Calculated properties

We ran rev-vdW-DF2 on the reaction HfH(cyclo[CCHCHCHCH])CpCl* → HfHCpCl* + cyclo[CCHCHCHCH]* on Hf/N-terminated HfN(100) and found that its hafnium-carbon distance in the activated complex (bond being broken) is 4.38 Å, its rigid-slab imaginary frequency at the first-order saddle point, given as a positive number is 74 1/cm, its Q_ads^TS (Bader, net) is -1.68 e and its E_ZPE(TS) − E_ZPE(IS) is -0.06 eV.